According to DFT-r2SCAN, Cl migration by the interstitial mechanism in TiAl3 (I4/mmm) (at the highest saddle for diffusion within the (001) plane, Cl next to 5 Al and 2 Ti, host Al displaced off the lattice sites) has a Bader charge on Cl of -1.45 e and a chlorine atomic volume V from Bader partitioning of 18.6 Å³. According to r²SCAN on r²SCAN+rVV10 geometries, a Cl atom (bonded to 3 Co of the surface) of the adsorbed product of the step MoOCl4 → MoOCl3* + Cl* on bare Co(0001) (coverage 1.19 per nm²) (remark: the product may have lower forms) has a net Bader charge of the chlorine atom in the ground state of -0.53 e, a final-state Bader charge of Cl, including the core-hole charge of -0.03 e and a number of electrons gained by the adsorbate on core-hole formation from Bader analysis, which overestimates the charge transfer of 0.61. According to r²SCAN on r²SCAN+rVV10 geometries, a Cl atom (bonded to 3 Ir of the surface) of reacted ClF3 (split into Cl (on Ir) and 3 × F (on Ir)) on Ir(111) slab with a p(2×2) array of O adatoms in threefold fcc positions (¼ monolayer) (θ = 0.98 nm⁻²) (remark: other products may be lower) has a net Bader charge of the chlorine atom in the ground state of -0.22 e, a final-state Bader charge of Cl, including the core-hole charge of 0.09 e and a number of electrons gained by the adsorbate on core-hole formation from Bader analysis, which overestimates the charge transfer of 0.73. According to r²SCAN on r²SCAN+rVV10 geometries, a Cl atom (in Cl2HHfO2; bonded to Hf; one of 2 alike) of the adsorbed product of the step O-HfCl3* + H2O2 → O-HfCl2(OOH)* + HCl (earlier: HfCl4 binds at O-H and loses Cl as HCl) on low-cristobalite SiO2 (101) facet terminated by single silanols at 4.9/nm² (θ = 0.61 nm⁻²) (remark: the product may have lower forms) has a net Bader charge of the chlorine atom in the ground state of -0.63 e, a final-state Bader charge of Cl, including the core-hole charge of 0.10 e, a number of electrons gained by the adsorbate on core-hole formation from Bader analysis, which overestimates the charge transfer of 0.15 and a range (max − min) of Cl 2p3/2 shifts over like atoms in the initial-state approximation of 0.06 eV. According to r²SCAN on r²SCAN+rVV10 geometries, a Cl atom (bonded to Hf of the surface) of reacted HCl (split into Cl (on Hf) and H (on O)) on OH-terminated amorphous HfO2 (6.7 OH nm⁻²) (θ = 0.84 nm⁻²) (remark: one small patch, and a learned potential made the glass; other products may be lower) has a net Bader charge of the chlorine atom in the ground state of -0.74 e, a final-state Bader charge of Cl, including the core-hole charge of 0.05 e and a number of electrons gained by the adsorbate on core-hole formation from Bader analysis, which overestimates the charge transfer of 0.21. At the r²SCAN on r²SCAN+rVV10 geometries level, a surface Cl atom (bonded to Ga; 0.2 Å below the surface's top heavy atom; one of 3 alike) of GaN(0001) with 0.75 Cl per top-layer Ga atom (remark: the slab has an unscreened polarization field) shows a net Bader charge of the chlorine atom in the ground state of -0.59 e and a final-state Bader charge of Cl, including the core-hole charge of 0.04 e. According to r²SCAN on r²SCAN+rVV10 geometries, a Cl atom (bonded to Zn; accepting an H bond from O; one of 2 alike) of intact adsorbed ZnCl2 on hydroxylated α-Al2O3(0001) surface with 15.3 bridging OH groups per nm² (θ = 0.73 nm⁻²) has a net Bader charge of the chlorine atom in the ground state of -0.66 e, a final-state Bader charge of Cl, including the core-hole charge of 0.08 e and a number of electrons gained by the adsorbate on core-hole formation from Bader analysis, which overestimates the charge transfer of 0.15. According to r²SCAN on r²SCAN+rVV10 geometries, a Cl atom (bonded to Al of the surface) of reacted HCl (split into Cl (on Al) and H (on Al)) on bare Al(111) (coverage 0.91 per nm²) (remark: other products may be lower) has a net Bader charge of the chlorine atom in the ground state of -0.83 e, a final-state Bader charge of Cl, including the core-hole charge of -0.10 e and a number of electrons gained by the adsorbate on core-hole formation from Bader analysis, which overestimates the charge transfer of 0.27.